formula, system, functional, remark, "Fermi level, counted upwards from the conduction band minimum, at which the ion takes two electrons and parts into a neutral O vacancy and a distant ion (charge +1) [eV]"
substitutional chlorine impurity (Cl_O) in low-density (5.24 g cm⁻³) amorphous InGaZnO4, "4-fold O site, pre-defect distances 2.02/2.04 Å to Zn and 2.22/2.23 Å to In", HISS, a learned potential made the glass; not checked against measurements; one site in one model, 0.37